Simulation summary

According to PBEsol ΔSCF on r2SCAN+rVV10 geometries, a C atom (in C6H6N; bonded to H and 2 C, and to Y of the surface; one of 2 alike) of the adsorbed product of the step OH* + aniline → NHPh* + H2O on hydroxyl-terminated bixbyite Y2O3(111) with 3.1 bridging OH groups per square nanometer (surface coverage 0.52 nm⁻²) (remark: not checked against measurements; the product may have lower forms) has a core-level C 1s binding-energy shift (relative to C bonded to H and 2 C in gaseous aniline, 1.39 and 1.40 Å from its heavy neighbours) of -1.57 eV.
According to scalar-relativistic ωB97M-V, the isolated neutral S–Ti diatomic system (for the lowest-energy unrestricted determinant found) (remark: unlike r2SCAN's) has a 2M_S at R = 1 Å of 2, a 2M_S at R = 1.2 Å of 2, a 2M_S at R = 1.3 Å of 0.00, a 2M_S at R = 1.4 Å of 0.00, a 2M_S at R = 1.5 Å of 0.00 and a 2M_S at R = 1.6 Å of 0.00.
At the rev-vdW-DF2 level, the reaction RuCp2(g) + 25/3 O3(g) → Ru(s) + 10 CO2(g) + 5 H2O(g) (remark: this method missed its lab check, putting depositions too far uphill) shows a reaction energy (electronic) of -63.71 eV, a reaction Gibbs energy at 200 °C with all gaseous species at partial pressures of 1 bar of -67.09 eV, a reaction Gibbs energy at 300 °C with all gaseous species at partial pressures of 1 bar of -67.89 eV and a reaction Gibbs energy at 400 °C with all gaseous species at partial pressures of 1 bar of -68.67 eV.
According to rev-vdW-DF2, SiClF3/C54-TiSi2(111) (Si-terminated) (remark: this method missed its lab check on binding energies) has an adsorption free energy in the harmonic approximation at 200 °C and 10 Pa of 0.91 eV, an adsorption free energy in the harmonic approximation at 300 °C and 10 Pa of 1.13 eV and an adsorption free energy in the harmonic approximation at 400 °C and 10 Pa of 1.36 eV.
At the PBE0-D3(BJ)//ωB97X-D3(BJ) level, the gas-phase dissociative ionization e⁻ + SnMe(SiH3) → SnMe + SiH3⁺ + 2 e⁻ (remark: not checked against measurements) shows a thermodynamic threshold (T = 0 K) of 10.39 eV.
At the r2SCAN on HSE06 geometries level, N on O's site next to a vacancy of Al in α-Al2O3 in R-3c (charge -1, spin 1/2, about C1 symmetry, nucleus: O with 4 Al at 1.84 to 1.94 Å, 2.42 Å from the atom with the most spin) (remark: in a test radical the isotropic part was over 25% off the all-electron value) shows a ¹⁷O isotropic hyperfine coupling constant of -12.9 MHz and a ¹⁷O dipolar hyperfine coupling T (A∥ = a_iso + 2T) of -5.24 MHz.
According to HSEsol, the (F_{i} + F_{O}) complex in IGZO in P2/m, monoclinic (cations ordered, energetically most favourable configuration at each charge) (remark: the supercell may bias an open shell's anisotropy; not checked against measurements) has a lowest principal elastic dipole moment at charge +1 and EF = Ev (positive sign: defect expands the lattice) of 11.8 eV, a middle eigenvalue of the elastic dipole tensor, charge state +1, EF at the valence band maximum (positive for lattice expansion) of 14.3 eV and a highest elastic dipole principal value for the defect with charge +1, Fermi level at the top of the valence band (expansion positive) of 17.0 eV.
At the r2SCAN+rVV10//rev-vdW-DF2 level, HCHO on the Al-terminated (110) surface of Al3Ta (remark: the same calculation in rev-vdW-DF2 missed its lab check on binding energies) shows an adsorption free energy in the harmonic approximation at 200 °C and 10 Pa of -0.41 eV, an adsorption free energy in the harmonic approximation at 300 °C and 10 Pa of -0.15 eV and an adsorption free energy in the harmonic approximation at 400 °C and 10 Pa of 0.11 eV.
According to HSE06 on r2SCAN geometries, a Zn atom (bonded to 4 O; to 5 O without the defect; 2.56 Å from the defect) at an O vacancy holding two H (charge +2; as one H on metal and a hydroxyl; the missing O was bonded to 3 In and 1 Zn; nearest metals In at 1.9 Å, In at 2.3 Å, Zn at 2.6 Å, In at 2.8 Å and In at 3.4 Å) in amorphous In-Ga-Zn oxide (In:Ga:Zn = 10:1:1) (remark: such values missed their lab check; a learned potential made the glass) has a ⁶⁷Zn quadrupolar coupling constant C_Q of 38.4 MHz.
At the PBEsol on r2SCAN+rVV10 geometries level, 180° domain wall on (010) in ferroelectric orthorhombic Pca2_1 HfO2 with Mg substituted for Hf at the wall (Pbca-type wall (tetragonal X2⁻ mode changes sign, polar layers in register), net charge -2, defect at fractional position (0, 0, 0) of the nonpolar parent, wall area 53 Å² per defect, wall migration by the shift-across path (O crosses the cation plane)) (remark: not checked against measurements) shows an energy barrier for moving the defect-free domain wall over the same wall area of 0.806 eV.
According to transition-state theory on r2SCAN+rVV10, one N2 molecule in a-Si:H (10% H, H12Si108 cell) (one cell's permeation bottleneck, inside a ring of 11 Si, center 1.91 Å from the nearest original glass atom position, tightest contact 2.22 Å from N to H) (remark: not checked against measurements; a learned potential made the glass; bonds of the glass change; for the intact gas, which may also react with the glass; the gas is partly an ion, which semilocal DFT favours; uncertain by an order of magnitude or more; a real film may be far more permeable) has a log10 permeability coefficient (mol m⁻¹ s⁻¹ Pa⁻¹) for that cell at 25 °C, dilute gas of -80.0, a log10 permeability coefficient (mol m⁻¹ s⁻¹ Pa⁻¹) for that cell at 200 °C, dilute gas of -56.1 and a log10 permeability coefficient (mol m⁻¹ s⁻¹ Pa⁻¹) for that cell at 400 °C, dilute gas of -44.0.
According to ωB97M-V/SMD//B3LYP-D4 with 12 explicit outer waters and a learned potential's vibrations, the aqueous conversion of [Fe(C4H4O6)(H2O)3] (octahedral, quintet, ligand bound by 1 alcohol OH and 2 carboxyl O, protonated at alcohol O and coordinated alcohol O) to [Fe(C4H4O6)(H2O)5] (octahedral, quintet, ligand bound by 1 carboxyl O, protonated at alcohol O ×2) (balanced by liquid water; ligand, in any protonation state: L-tartrate) (remark: not checked against measurements; unsure by about 10 kJ/mol) has a ΔG°(25 °C) of 8.0 kJ/mol.